Calculations on Sn2Pt2S2SbSe5 in Cm (distant pair) with PBE+D3(BJ) yield a DOS within ~0.4 eV of EF of 0.289 states/eV per atom and a pair binding energy (negative = bound) of 0.662 eV.

Calculations on a (001)-oriented surface of W2MoSi6 in C222 (19.8-Å-thick slab) with PBE (remark: doubtful: it includes the strain energy of another functional's geometry) yield a surface energy γ of 2.0 J/m^2.